Calculated properties

| compound | theory | remark | thermochemical threshold energy at 0 K [eV] |
|---|---|---|---|
| electron-induced cleavage of a free B(CF3)Cl2 molecule into neutral BCl2, the CF3⁺ fragment ion and 2 outgoing electrons | B2GP-PLYP-D3(BJ)//ωB97X-D3(BJ) | not checked against measurements | 13.27 |
| the gas-phase ion-pair formation e⁻ + AsBr3 → AsBr2⁺ + Br⁻ + e⁻ | r²SCAN-D4//ωB97X-D3(BJ) | not checked against measurements | 7.66 |
| gas-phase dissociative electron attachment e⁻ + B(allyl)Cl2 → B(allyl)Cl + Cl⁻ | r²SCAN-D4//ωB97X-D3(BJ) | not checked against measurements | 0.75 |
| gas-phase dissociative electron attachment e⁻ + AlMe2(NEt2) → AlMe2 + NEt2⁻ | PBE0-D3(BJ)//ωB97X-D3(BJ) | not checked against measurements | 3.22 |